Calculated properties

| formula | symmetry | theory | result |
|---|---|---|---|
| tetragonal Al₂Te₄Zn | #82 | r2SCAN with the gap of HSE06, with independent particles | largest principal refractive index at 633 nm 2.91 |
| Ga2MoO6 | P42/mnm | TASK | calculated min. direct gap minus E_g (TASK mGGA) 0.00 eV |
| Zn3AsI3 | Pmm2 | HSE | calculated bandgap 2.53 eV |
| rhombohedral CaCdSSe | #160 | MPB, on r2SCAN with the gap of HSE06 | min. wavelength for anomalous dispersion (negative β_2) in a waveguide 679 nm |